Calculated properties

## Ba<sub>2</sub>O<sub>6</sub>SrW [C2/m], manganese replacing tungsten (MnW)
r²SCAN with HSE06 band edges results
(+1/0) defect level above the top of the valence band: 1.07 eV
(+1/0) defect level below the bottom of the conduction band: 3.23 eV
(0/-1) defect level above the top of the valence band: 1.23 eV
(0/-1) defect level below the bottom of the conduction band: 3.07 eV
(-1/-2) defect level above the top of the valence band: 1.54 eV
(-1/-2) defect level below the bottom of the conduction band: 2.76 eV

## Co<sub>2</sub>Hf<sub>3</sub>Ir [Cmmm]
r²SCAN results
zz component of the Ir electric-field-gradient tensor in its principal axis system: 17.0 ×10²¹ V/m²
η<sub>Q</sub>(Ir): 0.20

## NiPt5 [Cmmm]
r²SCAN+SOC results
MAE density: 0.99 MJ/m³
anisotropy energy E<sub>ani</sub>: 0.54 meV per magnetic atom
anisotropy field B<sub>a</sub>: 9.3 T
magnetic hardness parameter κ: 4.16
theoretical (BH)_max: 14 kJ/m³

## Cr4GaC2As [P-6m2]
r²SCAN+SOC results
MAE density: -0.33 MJ/m³
anisotropy energy E<sub>ani</sub>: -0.049 meV per magnetic atom

## Nb2P4O15 [P21], Mo on Nb's site, site 2a at 0.22 0.98 0.9, in the growth that favours it most
r²SCAN with HSE06 band edges results
remark: Its formation energy is below zero at every Fermi level, so either the crystal takes up this defect in bulk, or a competing phase that would limit it isn't listed
E<sub>f</sub>(q = +1, E<sub>F</sub> = E<sub>VBM</sub>): -2.93 eV
E<sub>f</sub>(q = 0, E<sub>F</sub> = E<sub>VBM</sub>): -0.16 eV
E<sub>f</sub>(q = -1, E<sub>F</sub> = E<sub>VBM</sub>): 5.07 eV

## beta-anhydrous magnesium sulfate, vanadium replacing magnesium
r²SCAN with HSE06 band edges results
zero-phonon line for electron capture in charge state +1: 4.38 eV
Franck-Condon shift d<sub>FC</sub> for capture of an electron by a center of charge +1: 1.22 eV
average phonon energy ⟨ħω⟩ for electron trapping at a defect of charge +1: 100 meV
lower bound to the Huang-Rhys S factor for electron capture at a centre in charge state +1: 12.2
classical barrier for nonradiative electron capture in the +1 charge state: 2.04 eV
emission peak energy for radiative electron capture in charge state +1: 3.16 eV

## IrNiVW [Pmmm]
r²SCAN results
zz component of the Ir electric-field-gradient tensor in its principal axis system: -11.8 ×10²¹ V/m²
η<sub>Q</sub>(Ir): 0.58

## CoF<sub>2</sub>O<sub>2</sub> [P2/c]
r²SCAN+U+rVV10 results
electron density-of-states effective mass: 14 m0
conduction-band effective DOS at 300 K: 1.3e+21 cm⁻³
ΔE from CBM to opposite-spin CBM: 0.01 eV

## Rb2SnAs2 [Ibam]
HSE06+SOC results
intrinsic a-axis conductivity per unit relaxation time (σ<sub>a</sub>/τ) at T = 900 K: 0.00019 ×10¹⁸ per Ω m s
relaxation-time-normalized electrical conductivity of the undoped crystal parallel to the b axis at 900 K: 0.00019 ×10¹⁸ per Ω m s
ratio of c-axis electrical conductivity to relaxation time at 900 K without doping: 0.00052 ×10¹⁸ per Ω m s

## HfMnS<sub>5</sub>Sr<sub>2</sub> [Cmc2<sub>1</sub>]
r²SCAN results
Sr root mean square displacement (1D RMSD) at 0 K: 0.046 angstrom
Mn root mean square displacement (1D RMSD) at 0 K: 0.051 angstrom
Hf root mean square displacement (1D RMSD) at 0 K: 0.035 angstrom
S root mean square displacement (1D RMSD) at 0 K: 0.052 angstrom

## SmIr4B4 [P42/n], 193Ir Mössbauer spectrum
r²SCAN results
QS(Ir): 1.99 mm/s
zz component of the Ir electric-field-gradient tensor in its principal axis system: 11.2 ×10²¹ V/m²
η<sub>Q</sub>(Ir): 0.99

## Au<sub>2</sub>BiCa<sub>5</sub> [I4/mcm]
r²SCAN results
Bi quadrupolar coupling magnitude: 8.62 MHz
Bi NQR frequency ν<sub>NQR</sub> (highest line): 1.44 MHz

## Ba5Ag2P [C2/c]
r²SCAN results
average Bader volume of Ba: 38.9 Å³
average Bader volume of Ag: 57.2 Å³
average Bader volume of P: 43.7 Å³

## SrLa2Ru [R3m]
r²SCAN results
spin polarization P of the electric current: 15 %

## Tl2BiSbTe4 [P2/m]
r²SCAN+rVV10 results
zz component of the Bi electric-field-gradient tensor in its principal axis system: -0.99 ×10²¹ V/m²
η<sub>Q</sub>(Bi): 0.93
Bi quadrupolar coupling magnitude: 10.1 MHz
Bi NQR frequency ν<sub>NQR</sub> (highest line): 1.56 MHz
zz component of the Sb electric-field-gradient tensor in its principal axis system: -0.82 ×10²¹ V/m²
η<sub>Q</sub>(Sb): 0.82

## CaIrPdSn<sub>2</sub> [P4/nmm], recoil-free γ-ray resonance absorption by iridium-193
r²SCAN results
QS(Ir): -0.29 mm/s
zz component of the Ir electric-field-gradient tensor in its principal axis system: -1.89 ×10²¹ V/m²
η<sub>Q</sub>(Ir): 0.00

## CKO<sub>5</sub>Pu [P6<sub>3</sub>/mmc], at 300 K
r²SCAN results
κ<sub>L</sub> along a: 3.5 W m⁻¹ K⁻¹
lattice thermal conductivity along [010]: 3.5 W m⁻¹ K⁻¹
κ<sub>L</sub>,c: 1.2 W m⁻¹ K⁻¹

## CrHgO<sub>6</sub>Pb<sub>2</sub> [P-1]
r²SCAN+rVV10 and r²SCAN results
effective mass of the hole polaron: 9.4 m0

## SnS(100) covered by AlInAs<sub>2</sub>(100) [zincblende (110)]
r²SCAN+rVV10 with HSE06 band edges results
remark: this method missed its lab check
valence-band edge of AlInAs<sub>2</sub> above that of SnS: 0.26 eV
conduction-band edge of AlInAs<sub>2</sub> above that of SnS: 0.52 eV

## InP(100) covered by MgSiAs<sub>2</sub>(001), lattice match 2
r²SCAN+rVV10 with dielectric-dependent hybrid r²SCAN band edges results
remark: not checked against measurements
valence-band edge of MgSiAs<sub>2</sub> above that of InP: 0.03 eV

## AuNi<sub>4</sub>Sc [F-43m]
r²SCAN results
Curie point temperature: 113 K

## rutile germanium(IV) oxide [P4<sub>2</sub>/mnm], manganese replacing germanium (MnGe), in the growth that favours it most
r²SCAN with HSE06 band edges results
E<sub>f</sub>(q = +1, E<sub>F</sub> = E<sub>VBM</sub>): 1.02 eV
E<sub>f</sub>(q = 0, E<sub>F</sub> = E<sub>VBM</sub>): 0.05 eV

## Hf3ZrO8 [P1], Fe on Hf's site, site 1a at 0.53 0.5 0.94, in the growth that favours it most
r²SCAN with HSE06 band edges results
E<sub>f</sub>(q = +2, E<sub>F</sub> = E<sub>VBM</sub>): 1.35 eV
E<sub>f</sub>(q = +1, E<sub>F</sub> = E<sub>VBM</sub>): 0.52 eV
E<sub>f</sub>(q = 0, E<sub>F</sub> = E<sub>VBM</sub>): 1.78 eV
E<sub>f</sub>(q = -1, E<sub>F</sub> = E<sub>VBM</sub>): 3.25 eV
E<sub>f</sub>(q = -2, E<sub>F</sub> = E<sub>VBM</sub>): 6.95 eV
E<sub>f</sub>(q = -3, E<sub>F</sub> = E<sub>VBM</sub>): 12.28 eV

## Au<sub>2</sub>Ca<sub>8</sub>Pd [C2/m]
r²SCAN results
zz component of the Au electric-field-gradient tensor in its principal axis system: -13.7 ×10²¹ V/m²
η<sub>Q</sub>(Au): 0.53

## Mn8Co2C [Pmmm]
r²SCAN+SOC results
MAE density: 0.53 MJ/m³
anisotropy energy E<sub>ani</sub>: 0.044 meV per magnetic atom

## Fe5GaAl2 [I4/mmm]
r²SCAN+SOC results
Ga orbital moment for magnetization along the c axis: -0.003 μ_B
Al orbital moment for magnetization along the c axis: -0.003 μ_B
Ga orbital magnetic moment (spin quantization axis along a): -0.002 μ_B
Al orbital magnetic moment (spin quantization axis along a): -0.002 μ_B

## Co<sub>2</sub>PtRh [P4/mmm]
r²SCAN results
G: 106 GPa
modulus of elasticity: 274 GPa
Poisson ratio (ν): 0.30
elastic anisotropy index Aᵁ: 1.0

## AlAuGaTi [Pmmm]
r²SCAN results
zz component of the Au electric-field-gradient tensor in its principal axis system: 19.9 ×10²¹ V/m²
η<sub>Q</sub>(Au): 0.42

## tetragonal strontium magnesium molybdenum oxide, at 300 K
r²SCAN results
median heat-carrier MFP: 1.6 nm
median v<sub>g</sub> of heat-carrying phonons: 2.6 km/s
median phonon lifetime (heat-carrying modes): 0.65 ps

## Ba3Rh(CN)3 [P63/m], at 300 K
r²SCAN results
4ph percentage of the scattering rate of heat-carrying modes: 17
off-diagonal contribution to lattice thermal conductivity in percent: 7

## Y6Ge3S14 [P3]
r²SCAN+SOC results
remark: The undoped crystal's own electrons and holes change the coefficient by 10 μV/K or more up to 10¹⁸ per cm³ at 900 K, and the second set's often at heavier doping and lower temperature too. Those values hang on the gap, and on giving electrons and holes the same relaxation time. r2SCAN usually makes a gap too narrow. HSE06 gives these bands a gap of 1.98 eV; The holes are so heavy that they may hop rather than move in bands, which the calculation assumes
intrinsic conductivity normalised by the relaxation time τ at 900 K: 0.0012 ×10¹⁸ per Ω m s

## zinc monosulfide (ZnS) [P3m1], hole transport
r²SCAN+SOC results
Seebeck coefficient α for a doping density of 1e+18/cm³ at 600 K: 668 μV K⁻¹
Seebeck coefficient α for a doping density of 1e+19/cm³ at 600 K: 471 μV K⁻¹
Seebeck coefficient α for a doping density of 1e+20/cm³ at 600 K: 278 μV K⁻¹
Seebeck coefficient α for a doping density of 1e+21/cm³ at 600 K: 113 μV K⁻¹